Simulation summary

Within r²SCAN, the (01-12) surface of ZnGeF6 [R-3] is found to have an ionization energy of 10.3 eV.